First-principles data

| compound | space group | theory | calculated VBM–CBM gap [eV] |
|---|---|---|---|
| AlZnLa | P-6m2 | WC | 0.00 |